Task: estimate the GGA-PBE result for calcite-type GaBO3 in R-3c.
Answer: modulus of rigidity (G) 98.4 GPa and Young's modulus 250 GPa

Q: What does r²SCAN give for ScTaVB6 in P-6m2 (no spin)?
A: The modulus of rigidity (G) is 239 GPa and the Young's modulus is 551 GPa.

Task: estimate the r2SCAN+rVV10 result for K2LiAs3Te3O18 in P3.
Answer: modulus of rigidity (G) 32 GPa and Young's modulus 82 GPa

Q: What does r²SCAN give for alpha-MnO(OH)?
A: The modulus of rigidity (G) is 57 GPa and the Young's modulus is 143 GPa.

Q: What does r²SCAN give for TiMn in Pm3̄m, No. 221?
A: The modulus of rigidity (G) is 60 GPa and the Young's modulus is 143 GPa.

Q: What does GGA-PBE give for LaMg₂Pd in Cmcm, No. 63?
A: The modulus of rigidity (G) is 24.5 GPa and the Young's modulus is 64 GPa.

Q: What does r²SCAN give for Ir2BeGa in Fm-3m (no spin)?
A: The modulus of rigidity (G) is 119 GPa and the Young's modulus is 310 GPa.

Q: What does r²SCAN give for GdTiNbN₄ in Cmc2₁, No. 36?
A: The modulus of rigidity (G) is 116 GPa and the Young's modulus is 294 GPa.

Task: estimate the r²SCAN result for TiVB4 in P6/mmm.
Answer: modulus of rigidity (G) 262.6 GPa and Young's modulus 599 GPa

Q: What does r²SCAN give for Ba₂Be₃O₅ in P3̄c1, No. 165?
A: The modulus of rigidity (G) is 50 GPa and the Young's modulus is 128 GPa.

Q: What does r²SCAN give for CuNpO4 in P21/c?
A: The modulus of rigidity (G) is 47 GPa and the Young's modulus is 125 GPa.

Task: estimate the GGA-PBE result for antifluorite Na₂Se.
Answer: modulus of rigidity (G) 15 GPa and Young's modulus 37 GPa